DFT results

RPBE gives the titanium–vacancy complex (Ti_Au–V_Au) in cubic Au (Fm-3m) (minimum-energy geometry along the jump path) (remark: the same calculation in PBEsol missed its lab check) a lowest principal elastic dipole moment (positive sign: defect expands the lattice) of -7.4 eV, an intermediate principal elastic dipole component (sign convention: positive = expansive) of -7.0 eV and a highest principal component of the elastic dipole tensor, P_max (positive for expansion of the host) of -7.0 eV.